DFT results

DFT-PBE run on CuZrF6 in I4/mmm finished: magnetic moment = 0.0 Bohr magnetons per atom
DFT-PBE run on Gd₂RhPd₃Sn₂ intermetallic in R3m finished: magnetic moment = 0.0 Bohr magnetons per atom
DFT-r2SCAN run on gadolinium scandium beryllium silicide (GdScBe₂Si₂) in P3̄m1 finished: magnetic moment = 1.3 Bohr magnetons per atom
DFT-r2SCAN run on rubidium molybdenum selenide (RbMo₃Se₃) in P6₃/m finished: magnetic moment = 0.0 Bohr magnetons per atom
r2SCAN+U run on rubidium strontium oxide (Rb₂Sr₃O₄) in P3̄m1 finished: magnetic moment = 0.0 Bohr magnetons per atom
DFT-PBE run on NbSe₂Cl₂ in C2/m finished: magnetic moment = 0.0 Bohr magnetons per atom
DFT-r2SCAN run on LaLu₃IrAu₃ intermetallic in Pm finished: magnetic moment = 0.0 Bohr magnetons per atom
r2SCAN+rVV10 run on SrSiH₂ in P2₁/m finished: magnetic moment = 0.0 Bohr magnetons per atom
r2SCAN+D4 run on bismuth gold fluoride (BiAuF₈) in P1̄ finished: magnetic moment = 0.0 Bohr magnetons per atom
DFT-r2SCAN run on BeCN2 in Cmm2 finished: magnetic moment = 0.0 Bohr magnetons per atom
DFT-PBE run on manganese tetraboride in Pnnm finished: magnetic moment = 0.0 Bohr magnetons per atom
vdW-DF2 run on (C₂H₈N)₂(Br₂)Br₂ in C2/m finished: magnetic moment = 0.0 Bohr magnetons per atom
r2SCAN+rVV10 run on shandite-type Ni₃Sn₂S₂ in R3̄m finished: magnetic moment = 0.0 Bohr magnetons per atom
DFT-r2SCAN run on strontium scandium vanadium oxide (Sr₂ScVO₆) in I4/m finished: magnetic moment = 0.0 Bohr magnetons per atom
r2SCAN+U run on copper cobalt oxide (Cu₃Co₃O₈) in P4̄m2 finished: magnetic moment = 0.4 Bohr magnetons per atom
r2SCAN+rVV10 run on Y3Mn5Ni10 in P6mm finished: magnetic moment = 0.4 Bohr magnetons per atom